Within MACE-MPA-0 (machine-learned potential), Mo1 Nb5(010) surface [Cmmm, #65] (20.5 Å thick) is found to have a surface energy σ of 2.15 J/m².

The (001) surface of Ir2Ni [Pnma] (7.9 Å film) was studied in PBEsol, where its calculated E_gap equals 0.00 eV.

A neutral oxygen monovacancy (next to 2 Cr and 2 Fe) in Cr3 Fe2 Mg1 O8 [R3m, #160] (supercell of 28 atoms) was studied in HSE06, where its density of states N(E) averaged over approximately EF ± 0.4 eV equals 0.018 states/eV per atom, its M_tot per cell equals 16 μB and its max. atomic spin moment ms equals 3.945 μB.

The (10-10) surface of MgCuP [P-62m] (10.9 Å film) was studied in HSE06, where its VBM depth below vacuum equals 3.11 eV.